Simulation summary

La2PdAu3Sn4 (P-4m2)
functional: r²SCAN
electrons per atom (filled shells, Au 5d): 9.6
band centre from the Fermi level (filled shells, Au 5d): -5.31 eV
electrons per atom (filled shells, Sn 5s): 1.5
band centre from the Fermi level (filled shells, Sn 5s): -7.65 eV
electrons per atom (filled shells, Sn 5p): 2.9
band centre from the Fermi level (filled shells, Sn 5p): -3.24 eV

La3Pt4Zn4 (Immm)
functional: r²SCAN
wavelength (dip in reflectance): 460 nm
reflectance (dip in reflectance): 43 %